{"compound": "Li2CuSbS4", "space_group": "#7", "system": "(001) plane strained biaxially by -2%", "method": "hybrid DFT (HSE06)", "calculated energy gap [eV]": 2.16}